First-principles data

Fm-3m LaTe(100) on Fm-3m ScN(100)
functional: r²SCAN+rVV10
minimum atom–atom distance between film and substrate: 2.66 Å
potential step due to the interface dipole: -0.18 eV

C2/c Cu6Sn5(100) on Pnma Ca2Si(001)
functional: r²SCAN+rVV10
minimum atom–atom distance between film and substrate: 2.31 Å
potential step due to the interface dipole: 1.89 eV

hexagonal NiAs(101̄0)/triclinic HfZrO₄(001) [baddeleyite (001)]
functional: r²SCAN+rVV10
minimum atom–atom distance between film and substrate: 1.85 Å
potential step due to the interface dipole: 0.34 eV

tetragonal NbAs(101)/rhombohedral YOF(0001)
functional: r²SCAN+rVV10
minimum atom–atom distance between film and substrate: 2.11 Å
potential step due to the interface dipole: 1.38 eV